bare CoSi2(111), ending in a Si-Co-Si trilayer, ordered monolayer of the amine C6H7N (R-NH2 → RNH2*, R = phenyl), coverage 3.28 molecules nm⁻², 2 per surface cell
functional: rev-vdW-DF2
remark: not checked against measurements; not every molecule is bonded to the surface
energy change per molecule on reaction of the gas with the uncoated surface (negative if energy is released): -0.99 eV
monolayer formation energy per unit area from the uncoated surface and the gas (negative if favourable): -3.2 eV/nm²